chlorine-terminated silicon (111) with one Si-Cl bond per top-layer atom, etch step (*Si)3SiCl + NH3(g) → (*Si)3Si(NH2) + HCl(g) (NH3 replacing Cl), computational cell spanning 1.15 nm² in the surface plane by HSE06-D3(BJ)//r2SCAN+rVV10 with a CCSD(T) cluster correction (remark: not checked against measurements) => initial-state adsorption energy Ead (negative for binding) -0.12 eV, energy of the separated products relative to the separated reactants 0.39 eV, reaction energy before product desorption (relative to isolated reactants) 0.17 eV, desorption energy E_des of the volatile product 0.22 eV
amorphous SiO2 with 4.1 F per nm², etch step (*O)SiF3 + CF3(g) → *OCF3 + SiF3(g) (CF3• breaking the last Si-O back bond, from the O side; once the site has reacted with 1 HF), at a site where one Si atom starts bonded to F at 1.56, F at 1.56, F at 1.57, O at 1.60 Å, 1.45 nm² cell by HSE06-D3(BJ)//r2SCAN+rVV10 (remark: not checked against measurements; one patch of a glass that a learned potential made; one site of one small amorphous model; the surface is metastable, as it has a lower form) => binding energy of the reactant on the surface before reaction (negative if bound) -0.09 eV, net reaction energy including product desorption, relative to the separated reactants 1.49 eV, ΔE from separated reactants to adsorbed products, prior to desorption 1.65 eV
otherwise H-covered Ge(110), reaction SbCl3(g) → SbCl2* + Cl* (dissociative adsorption) at two bonded surface atoms (bare Ge and bare Ge), 1.36 nm² cell by rev-vdW-DF2//r2SCAN+rVV10 (remark: not checked against measurements) => pre-reaction adsorption energy, negative when bound -0.50 eV, overall reaction energy, from the separated reactants to the product -1.66 eV
β-Si3N4(0001) surface with 6.0 NH2 groups and 6.0 NH groups per nm², etch step (*N)2HfF2 + HCl(g) → (*N)HfClF2 + *NH (HCl breaking the Hf-N back bond; once the site has reacted with 1 HF; Hf in place of the reacting Si atom; the site also has a dative bond to *NH; the site also has a dative bond to *NH2), computational cell spanning 1.50 nm² in the surface plane by HSE06-D3(BJ)//r2SCAN+rVV10 (remark: not checked against measurements; a proton is already shared or passed in the adsorbed state) => initial-state adsorption energy Ead (negative for binding) -1.20 eV